DFT results

Within r2SCAN meta-GGA, amorphous Hf₃₀Si₃.₃O₆₆.₇ (remark: a learned potential made the glass) is found to have a static dielectric constant of 17.283. amorphous Ge18In16Se37S29 was studied in r2SCAN meta-GGA (remark: a learned potential made the glass), where its static dielectric constant equals 11.360. Within r2SCAN meta-GGA, amorphous Hf₁₆.₄Ta₁₄.₅O₆₉.₁ (remark: a learned potential made the glass) is found to have a static dielectric constant of 19.447. amorphous Al74Zr16Nb10 oxide was studied in r2SCAN meta-GGA (remark: a learned potential made the glass), where its static dielectric constant equals 12.126. Within r2SCAN meta-GGA, amorphous Ta₂₂Si₇.₇O₇₀.₃ (remark: a learned potential made the glass) is found to have a static dielectric constant of 11.828. amorphous La₁₈.₇Al₁₀.₇Zr₈.₈O₆₁.₈ was studied in r2SCAN meta-GGA (remark: a learned potential made the glass), where its static dielectric constant equals 20.918. amorphous Si75P17Mg8 oxide was studied in r2SCAN meta-GGA (remark: a learned potential made the glass), where its static dielectric constant equals 4.169. amorphous Zr91Al9 oxynitride with 23% N was studied in r2SCAN meta-GGA (remark: a learned potential made the glass), where its static dielectric constant equals 25.116. Within r2SCAN meta-GGA, amorphous Hf₂₅.₃Zr₁₃O₃₁.₄N₃₀.₂ (remark: a learned potential made the glass) is found to have a static dielectric constant of 25.876. Within r2SCAN meta-GGA, amorphous Al₂₆.₆Y₁₆.₃O₄₂.₉N₁₄.₃ (remark: a learned potential made the glass) is found to have a static dielectric constant of 13.259. Within r2SCAN meta-GGA, amorphous Sr₁₄.₂B₁₂.₈Al₁₀.₅Si₈.₂O₃₁.₅N₂₂.₈ (remark: a learned potential made the glass) is found to have a static dielectric constant of 9.826. amorphous Al₁₆Ge₁₀.₅Si₇.₆B₂.₂O₆₃.₆ was studied in r2SCAN meta-GGA (remark: a learned potential made the glass), where its static dielectric constant equals 6.325. amorphous antimony-sulfur (43 at.% Sb and 57 at.% S) was studied in r2SCAN meta-GGA (remark: a learned potential made the glass), where its static dielectric constant equals 19.806. Within r2SCAN meta-GGA, amorphous Ge47Te19S18Se16 (remark: a learned potential made the glass) is found to have a static dielectric constant of 21.445. amorphous silicon-arsenic-tellurium-selenium (27 at.% Si, 19 at.% As, 31 at.% Te and 23 at.% Se) was studied in r2SCAN meta-GGA (remark: a learned potential made the glass), where its static dielectric constant equals 10.186. amorphous Al₂₆Zr₆Ti₃.₈Hf₁.₉O₆₂.₃ was studied in r2SCAN meta-GGA (remark: a learned potential made the glass), where its static dielectric constant equals 12.692. amorphous Hf51La40Y9 oxide was studied in r2SCAN meta-GGA (remark: a learned potential made the glass), where its static dielectric constant equals 20.925. Within r2SCAN meta-GGA, amorphous B₁₈.₉Si₁₁Zn₅.₃P₂.₆O₆₂.₂ (remark: a learned potential made the glass) is found to have a static dielectric constant of 4.410. Within r2SCAN meta-GGA, amorphous germanium-silicon-tellurium (27 at.% Ge, 34 at.% Si and 39 at.% Te) (remark: a learned potential made the glass) is found to have a static dielectric constant of 17.655. Within r2SCAN meta-GGA, amorphous Ti₁₆.₆Zr₇.₈Nb₆.₅La₁.₆O₆₇.₅ (remark: a learned potential made the glass) is found to have a static dielectric constant of 26.718. amorphous Si69La31 oxynitride with 25% N was studied in r2SCAN meta-GGA (remark: a learned potential made the glass), where its static dielectric constant equals 11.389. amorphous In₂₇.₇Mg₁₂.₂Ge₂.₁O₅₈ was studied in r2SCAN meta-GGA (remark: a learned potential made the glass), where its static dielectric constant equals 13.781. Within r2SCAN meta-GGA, amorphous Nb67Hf33 oxide (remark: a learned potential made the glass) is found to have a static dielectric constant of 20.430. Within r2SCAN meta-GGA, amorphous Si71Y20La9 oxynitride with 32% N (remark: a learned potential made the glass) is found to have a static dielectric constant of 11.015.